Calculated properties

PBEsol+SOC predicts that trigonal VInCaF6 (space group P312) has a maximum local spin moment of 1.851 μ_B and a maximum absolute local orbital moment of 0.192 μ_B.
r²SCAN gives Zn2SnTe4 (space group P-42m) a density of 5.595 g cm⁻³, an average nearest-neighbor distance of 2.681 angstrom, an a of 6.109 angstrom, a c lattice constant of 6.043 angstrom and a mean bond length at the Te site for 3-fold coordination of 2.704 angstrom.
r2SCAN+D3(BJ)-ATM gives rhombohedral Zn2ScSbO6 (space group R3) a hole effective mass m_h* harmonically averaged over directions of 3.721 m₀.
r²SCAN gives orthorhombic CdPb7Te8 (space group Pmmm) a computed direct band gap of 1.026 eV.
optPBE-vdW gives Mo6RuCo (space group Pm-3) a volume per atom of 15.2 Å³ per atom.
r2SCANh predicts that zinc-blende SiGe has a computed direct band gap of 2.663 eV.
HISS gives triclinic Al4Ca2Se3S5 (space group P1) a computed E_g of 4.97 eV.
LDA+SOC predicts that K2NiF4-type MgRb2F4 (space group I4/mmm) has a computed direct band gap of 6.295 eV.